Calculated properties

Compound	Symmetry	Functional	Remark	Total magnetic moment per atom [μ_B/atom]
Cl3In2Tl	Cmcm	vdW-DF-cx	-	0.00
Ag2Ca2Sn2Te5	P3m1	r2SCAN meta-GGA	-	0.00
CuLi2PSi	Amm2	DFT (PBE)	-	0.00
Al3Pd4Si	R3	r2SCAN meta-GGA	-	0.00
GaO12P3Zr2	R-3c	r2SCAN meta-GGA	-	0.00
GeLi2Te2	P-3m1	r2SCAN+rVV10	-	0.00
Au2PtTh6	P-62m	r2SCAN meta-GGA	-	0.00
BiIMnTe2	P3m1	r2SCAN+rVV10	-	0.00
lithium cadmium vanadate	Pc	r2SCAN meta-GGA	-	0.00
Y2Ti3MoO12	P-1	r2SCAN meta-GGA	-	0.00
cesium metaarsenite	Pc	r2SCAN meta-GGA	-	0.00
Rh2Sb2Sr	I4/mmm	r2SCAN+rVV10	the magnetic order is undecided	0.19
IrMgRhTi	F-43m	DFT (PBEsol)	-	0.00
Ag4S7Te	Pm	r2SCAN meta-GGA	-	0.00
Sb2TeSe2	R-3m	r2SCAN+D4	-	0.00
LiYZnN2	P3m1	r2SCAN meta-GGA	-	0.00
KNO3	C2/c	r2SCAN meta-GGA	-	0.00
RuIrBeO	P3m1	r2SCAN meta-GGA	-	0.00
sulfur hexachloride	R-3	r2SCAN+rVV10	-	0.00
MgPdSn	P6_3mc	DFT (PBEsol)	-	0.00
Bi3LaS6	Pmc2_1	r2SCAN+rVV10	-	0.00
BeNi2P2	I4/mmm	r2SCAN meta-GGA	-	0.00
Mg3PbPd4	Im-3m	r2SCAN meta-GGA	-	0.00
lead metatantalate	P-31m	HSE06 hybrid DFT	-	0.00